formula & space group & system & theory & remark & result \\
\hline
D024 Pd$_{3}$Ti & P6$_{3}$/mmc, hexagonal & arsenic substitutional on titanium (AsTi) (site 2 of 2), 25% As doping & EV93 & - & near-Fermi-level density of states (DOS, window half-width ≈ 0.4 eV) 0.529 states/eV per atom \\
WCr$_{2}$MnO$_{8}$ & Cmmm, orthorhombic & neutral missing oxygen atom (VO) (next to 2 Cr and 1 Mn), 24-atom simulation cell & r2SCAN meta-GGA & not the ground state & near-Fermi-level density of states (DOS, window half-width ≈ 0.4 eV) 0.171 states/eV per atom; spin polarisation near the Fermi level 96.07 %; total magnetization of the cell 20 Bohr magnetons; maximum local spin moment 3.504 Bohr magnetons \\
PdTe$_{2}$ & P$\bar{3}$m1, trigonal & cadmium substitutional on palladium (CdPd), 11.1% Cd doping & MS-B86bl & - & near-Fermi-level density of states (DOS, window half-width ≈ 0.4 eV) 0.505 states/eV per atom \\
Pd$_{4}$SrSi & Pmma, orthorhombic & - & r2SCAN meta-GGA & - & near-Fermi-level density of states (DOS, window half-width ≈ 0.4 eV) 0.323 states/eV per atom \\
hexagonal MgB$_{2}$ & - & - & optB86b-vdW & - & near-Fermi-level density of states (DOS, window half-width ≈ 0.4 eV) 0.218 states/eV per atom \\
ordered Ta$_{5}$Ge$_{2.5}$Si$_{0.5}$ & F222, orthorhombic & neutral missing tantalum atom (VTa) (11-fold site), 32-atom simulation cell & r2SCAN meta-GGA & - & near-Fermi-level density of states (DOS, window half-width ≈ 0.4 eV) 0.327 states/eV per atom \\
PdNbGe & Pnma, orthorhombic & - & r2SCAN meta-GGA & - & near-Fermi-level density of states (DOS, window half-width ≈ 0.4 eV) 0.542 states/eV per atom; Voigt–Reuss–Hill shear modulus 65.61 GPa; E$_{Hill}$ 176.3 GPa; Poisson's ratio (Voigt–Reuss–Hill average) 0.343; longitudinal wave velocity of the polycrystalline aggregate 5.384 km s⁻¹; polycrystalline shear wave velocity 2.629 km s⁻¹ \\
Ni$_{7}$Pd & P4/mmm, tetragonal & platinum substitutional on nickel (PtNi) (site 3 of 4), 14.3% Pt doping & HSE06 hybrid DFT & - & near-Fermi-level density of states (DOS, window half-width ≈ 0.4 eV) 0.398 states/eV per atom; spin polarisation near the Fermi level -45.19 %; total magnetization of the cell 6.301 Bohr magnetons; maximum local spin moment 1.216 Bohr magnetons \\